Calculated properties

Within DFT-HSE06, α-SnWO$_4$ ((001) plane strained biaxially by +1.5%) is found to have a longest distance from Sn to its first shell of neighbours of 2.398 Å and a strain normal to the (001) plane of -1.063 %. Within DFT-r2SCAN, SnLi$_2$Na$_2$O$_4$ in C2/m (uniaxially strained by +1.5% along [100]) is found to have a longest distance from Sn to its first shell of neighbours of 2.142 Å and a mean transverse strain of -0.203 %. Si$_6$GeCSn$_4$ in C2 ((001) plane strained biaxially by +2.4%) was studied in DFT-r2SCAN, where its longest distance from Sn to its first shell of neighbours equals 2.639 Å and its strain normal to the (001) plane equals -2.058 %.